First-principles data

Calculations on CrTe2F [#166] with PET-OMat-S (machine-learned potential) yield a lowest optical phonon at the zone centre (negative if imaginary) of -260.2 cm⁻¹.

Calculations on MgCoSn [P4/nmm] with PET-OMat-S (machine-learned potential) yield a lowest optical phonon at the zone centre (negative if imaginary) of 99.71 cm⁻¹.

With DFT (PBEsol), we obtain for Sc2FeAl4Sn2 [#139] a lowest optical phonon at the zone centre (negative if imaginary) of 64.68 cm⁻¹.

With optB88-vdW, we obtain for LiVPtHg [F-43m] a lowest optical phonon at the zone centre (negative if imaginary) of 142.2 cm⁻¹.

Calculations on Si24H56BiI9N4 [#2] with r2SCAN meta-GGA yield a lowest optical phonon at the zone centre (negative if imaginary) of 14.03 cm⁻¹.

Calculations on NbSnO4 [#65] with PET-OMat-S (machine-learned potential) yield a lowest optical phonon at the zone centre (negative if imaginary) of 136.7 cm⁻¹.

With DFT (PBEsol), we obtain for LiN3 [#166] ([0001], [1-100] shear strain component = +2.25%) a lowest optical phonon at the zone centre (negative if imaginary) of 107.3 cm⁻¹, a mean electronic relative permittivity of 2.835 and a long-wavelength refractive index (mean over directions) of 1.684.

Calculations on Rb2YBiS4 [#10] with DFT (PBEsol) yield a lowest optical phonon at the zone centre (negative if imaginary) of 51.80 cm⁻¹, a mean electronic relative permittivity of 6.117 and a long-wavelength refractive index (mean over directions) of 2.473.